Crystal & Space group & System & Theory & Remark & Result \\
\hline
Rb2PdF2Cl2 & Pmm2 & K substituting for Rb (site 2 of 2), 1 in 8 & DFT-HSE06 & - & theoretical occupied-unoccupied gap 3.470 eV \\
BaSb₂AlGaO₇ & R3 & - & DFT (LDA) & doubtful: it includes the strain energy of another functional's geometry & formation enthalpy -2.40 eV/atom \\
LaYbH₂O₄ & Pm & - & mBEEF & - & volume per atom 11.8 A^3/atom \\
ordered Cd₀.₂₅Hg₀.₇₅Se₀.₇₅Te₀.₂₅ & R3m & - & DFT-PBEsol & - & cell length a 8.802 Å; unit-cell parameter c 10.80 Å; crystallographic density Dx 7.414 g/cm^3; average distance from each atom to its closest neighbor 2.672 Å; average nearest-neighbor distance around Hg (CN = 4) 2.702 Å \\
ordered Hg₀.₄Zn₀.₆S₀.₈Se₀.₂ & I4̄m2 & (1 0 0) surface, 3.9 Å film & DFT-HSE06 & - & conduction band minimum below the vacuum level 3.55 eV \\
HfZr₅N₆ & P6̄m2 & neutral Zr-on-Hf antisite defect (Zr_Hf), 48-atom cell & r2SCAN+SOC & - & electronic density of states near the Fermi level (within about 0.4 eV) 0.243 states/eV per atom \\
OsAlO₄ & P2₁/c & - & DFT-PBEsol & doubtful & optical reflectance for 589 nm light 23.56 %; index of refraction n for 589 nm light 2.467; extinction coefficient κ (λ = 589 nm) 0.943; index of refraction n for 193 nm light 2.307; extinction coefficient κ (λ = 193 nm) 0.492 \\
ordered In₀.₅Ga₀.₅S₀.₇₅Se₀.₂₅ & Cm & - & DFT (LDA) & - & effective mass of electrons 0.15 mₑ \\